Simulation summary

pristine NiAl(110), surface Al atom (bonded to 6 Ni and 3 Al, and to N of the adsorbate; 0.1 Å above the adsorbate-free surface's top heavy atom) beside intact adsorbed benzotriazole, 1.08 nm⁻² coverage | r2SCAN+rVV10 | Al-Ni bond length (min) 2.41 angstrom | d_max(Al–Ni) 2.68 angstrom | shortest Al–Al bond length 2.81 angstrom | longest Al–Al bond length 2.95 angstrom | Al(surface)-N(adsorbate) bond distance 2.01 angstrom